## Sc₃SnS₂ in C2/m
HSE06 hybrid DFT results
density of states N(E) averaged over approximately EF ± 0.4 eV: 0.472 states/eV per atom

## Ti₂WAl in Fm3̄m, point defect V_W[0], 32-atom cell
HSE06 hybrid DFT results
remark: doubtful: the average over energy may be far from the value at the Fermi level itself, and can even change the other way
density of states N(E) averaged over approximately EF ± 0.4 eV: 0.509 states/eV per atom

## silver gallium telluride (AgGaTe₂) in R3m, point defect S_Te (next to 1 Ag and 3 Ga), 1 in 14
DFT (PBEsol) results
density of states N(E) averaged over approximately EF ± 0.4 eV: 0.293 states/eV per atom

## Nb3SnS6 in P6322
HSE06 hybrid DFT results
density of states N(E) averaged over approximately EF ± 0.4 eV: 0.263 states/eV per atom

## Ba₂YbReO₆ in Fm3̄m, point defect As_O, 1 in 24
r2SCAN+SOC results
remark: doubtful: the run may have ended in a false, metastable or unconverged electronic or spin state
density of states N(E) averaged over approximately EF ± 0.4 eV: 1.101 states/eV per atom

## Mg2Pd2Pt4B in I4/mmm
optB86b-vdW results
density of states N(E) averaged over approximately EF ± 0.4 eV: 0.532 states/eV per atom

## Ti2TaNbC4 in Pmmm, N substituting for C (next to 2 Ta and 4 Ti), 1 in 16
r2SCAN meta-GGA results
density of states N(E) averaged over approximately EF ± 0.4 eV: 0.277 states/eV per atom

## Ti₃S₅Te in P3m1, point defect V_S[0] (site 5 of 5), 36-atom cell
rVV10 results
density of states N(E) averaged over approximately EF ± 0.4 eV: 0.596 states/eV per atom

## MgAgCu2 in I-4m2
r2SCAN meta-GGA results
density of states N(E) averaged over approximately EF ± 0.4 eV: 0.282 states/eV per atom

## 1T-niobium disulfide in P3̄m1, point defect Ge_Nb, 1 in 9
HISS results
density of states N(E) averaged over approximately EF ± 0.4 eV: 0.353 states/eV per atom

## ScTaCr₄ in F4̄3m
WC results
density of states N(E) averaged over approximately EF ± 0.4 eV: 0.689 states/eV per atom

## Ti₂MnPt₂CuAl₂ in P4̄m2, point defect Ge_Al, 1 in 8
r2SCAN+SOC results
density of states N(E) averaged over approximately EF ± 0.4 eV: 0.436 states/eV per atom